First-principles data

AlB2N2P (P3m1), -1% biaxial strain in the (0001) plane by MACE-MPA-0 (machine-learned potential) → energy relative to the unstrained structure 2.406 meV per atom, mean in-plane normal stress in the tension-positive convention -4.042 GPa
marcasite-type FeSe$_2$, uniaxial strain ∥ [001]: +2%, transverse dimensions constant by DFT-LDA → energy relative to the unstrained structure 5.002 meV per atom, axial stress under uniaxial loading (tensile positive) 5.360 GPa
AlSb (F$\bar{4}$3m, #216), ε_[001] = +1.5%, uniaxial by PET-OMat-S (machine-learned potential) → energy relative to the unstrained structure 1.167 meV per atom, axial stress under uniaxial loading (tensile positive) 0.815 GPa
ScInN2 (P-4m2), +2.4% uniaxial strain along [001] by DFT (PBEsol) → energy relative to the unstrained structure 1.873 meV per atom, axial stress under uniaxial loading (tensile positive) 1.848 GPa
Zn2STe (P-4m2), +1.2% biaxial strain in the (001) plane by PET-OMat-S (machine-learned potential) → energy relative to the unstrained structure 1.634 meV per atom, mean in-plane normal stress in the tension-positive convention 0.883 GPa
γ-TiAl (P4/mmm), +3% biaxial strain in the (001) plane, other dimensions held by optB88-vdW (remark: doubtful) → energy relative to the unstrained structure 21.52 meV per atom
tetragonal PbTiO3 (P4mm), +2.4% biaxial strain in the (001) plane, other dimensions held by SevenNet-0 (machine-learned potential) (remark: doubtful: it relaxed to a cell whose proportions differ from the given one's by over 8%) → energy relative to the unstrained structure 11.22 meV per atom, mean in-plane normal stress in the tension-positive convention 5.007 GPa
C15 ZrMo$_2$, biaxially strained by +2.4% in the (001) plane by EAM (force field) → energy relative to the unstrained structure 22.21 meV per atom, mean in-plane normal stress in the tension-positive convention 7.975 GPa